Compound & Method & Remark & Result & measured \\
\hline
GaAs/In0.5Ga0.5P on GaAs(110) & HSE06 with spin–orbit coupling & - & electron barrier from the first layer into the second 0.179 eV; hole barrier from the first layer into the second 0.462 eV; calculated first layer's gap 1.304 eV; calculated second layer's gap 1.945 eV & the interface of Ga0.5In0.5P with GaAs: valence band offset = 262 meV (GaAs's edge is the higher, film, lattice-matched, from band gap difference of 483 meV minus measured conduction band offset, infrared intersubband absorption); the interface of GaAs with Ga0.5In0.5P: conduction band offset = 0.03 eV (in size) \\
SnₓZr₁₋ₓO₂ (x = 0.6) gate dielectric on GaP & DFT (r2SCAN) & a learned potential made the glass; this method failed its lab check & insulator density 5.544 g/cm³; insulator's optical permittivity 3.980 & - \\
amorphous Hf0.7Nb0.3O1.84N0.2 on GaN & DFT (r2SCAN) & a learned potential made the glass & insulator density 7.185 g/cm³; insulator's optical permittivity 4.463 & - \\
β-(AlₓGa₁₋ₓ)₂O₃ (x = 0.125)/β-(AlₓIn₁₋ₓ)₂O₃ (x = 0.75) heterostructure grown on β-Al₀.₂₅Ga₁.₇₅O₃(2̄01) & a dielectric-dependent hybrid with spin–orbit coupling & - & electron barrier from the first layer into the second 0.792 eV; calculated first layer's gap 5.306 eV; calculated second layer's gap 6.109 eV & - \\
GaSb(110) (F4̄3m) grown on CuAlTe₂(110) (I4̄2d), coincidence cell 4 & r²SCAN+rVV10 with dielectric-dependent hybrid r²SCAN band edges & this method missed its lab check & valence offset (film less substrate) 0.68 eV; conduction offset (film less substrate) -0.98 eV & - \\
Ca₀.₆Hf₀.₄O₁.₄ gate dielectric on 1L MoTe₂ & DFT (r2SCAN) & a learned potential made the glass; this method failed its lab check & insulator density 5.374 g/cm³; insulator's optical permittivity 3.384 & - \\
R-3m MgCN2(01-12) on R-3m RbHoSe2(10-11) & r²SCAN+rVV10 & - & work of separation 0.30 J/m²; shortest distance across 2.98 Å; interface dipole 1.16 eV & - \\
PdTe2 on Ga2AsP(001) & DFT (r2SCAN) & - & interface energy 0.45 J/m² & - \\
GaAs(110) (F4̄3m) grown on BeTe(110) (F4̄3m) & r²SCAN+rVV10 with dielectric-dependent hybrid r²SCAN band edges & - & valence offset (film less substrate) 0.39 eV & - \\
Pnma SrY2O4(001) on P-4m2 AlInAs2(112) [zincblende (110)] & r²SCAN+rVV10 & - & work of separation 0.72 J/m²; shortest distance across 1.77 Å; interface dipole -1.80 eV & - \\
ScAl₃/ZnO(0001̄) stack & r²SCAN with HSE06 band edges & this method failed its lab check & electron barrier -0.40 eV; hole barrier 2.89 eV & - \\
AlAs₁₋ₓSbₓ (x = 0.3125)/MgSe heterostructure grown on InP(110) & HSE06 with spin–orbit coupling & this method failed a lab check: barrier for electrons & electron barrier from the first layer into the second -0.069 eV & - \\
SrVO₃/Ge(100) stack & DFT (r2SCAN) & - & interface energy -0.07 J/m² & - \\
InₓGa₁₋ₓP (x = 0.6875)/InₓGa₁₋ₓAs (x = 0.875) heterostructure grown on InP(001) & HSE06 with spin–orbit coupling & - & electron barrier from the first layer into the second -0.537 eV; hole barrier from the first layer into the second -0.423 eV; calculated first layer's gap 1.329 eV; calculated second layer's gap 0.369 eV & - \\
Be₃Au gate electrode on HfO₂ & DFT (r2SCAN) & a learned potential made the glass & work function of the parted electrode 4.101 eV; unrelaxed work of separation 3.012 J/m² & - \\
Pd(111) on Ta-ended TaN(10−11) (tungsten carbide structure) & r²SCAN+rVV10 & this method failed its lab check & work of separation 5.04 J/m²; work of adhesion (at most twice the metal's surface energy) 3.78 J/m²; contact angle 0 degrees & - \\
HfSiS(001) (P4/nmm)/NbGa₃(001) (I4/mmm) junction & r²SCAN+rVV10 & - & work of separation 0.77 J/m²; shortest distance across 2.48 Å; contact potential 0.29 eV & - \\
Sn(110) (I4₁/amd)/Nb₂GaC(0001) (P6₃/mmc) junction & r²SCAN+rVV10 & - & work of separation 3.23 J/m²; shortest distance across 2.87 Å; contact potential -0.26 eV & - \\
Ga₄GeO₈(001) (C2/m) grown on C(110) (Fd3̄m) & r²SCAN+rVV10 with HSE06 band edges & - & valence offset (film less substrate) -1.58 eV; conduction offset (film less substrate) -2.64 eV & - \\
Ge(110) (Fd3̄m) grown on Si(110) (Fd3̄m), coincidence cell 3 & r²SCAN+rVV10 with HSE06 band edges & - & valence offset (film less substrate) 0.92 eV & the interface of Si with Ge: valence band offset = 0.39 eV (Ge's edge is the higher, (001) face, Ge deposited by CVD on (001) Si, probably not pseudomorphic, reverse-bias capacitance) \\
ThSe(100) (Fm3̄m)/CoSi(100) (P2₁3) junction & r²SCAN+rVV10 & - & work of separation 2.76 J/m²; shortest distance across 2.49 Å; contact potential -1.95 eV & - \\
SiGe(110) (F4̄3m)/InS(100) (Pnnm) junction & r²SCAN+rVV10 & - & work of separation 1.23 J/m²; shortest distance across 2.21 Å; interface dipole -0.63 eV & - \\
amorphous Sr0.6Zr0.4O1.02N0.25 on GaN & r²SCAN with hybrid band edges & a learned potential made the glass; this method failed a lab check: barrier for electrons & electron barrier 1.103 eV & - \\
SrₓPb₁₋ₓHfO₃ (x = 0.5)/BaZrₓTi₁₋ₓO₃ (x = 0.25) heterostructure grown on Sr₀.₅Pb₀.₅HfO₃(001) & a dielectric-dependent hybrid with spin–orbit coupling & this method failed a lab check: barrier for electrons & electron barrier from the first layer into the second -1.441 eV & - \\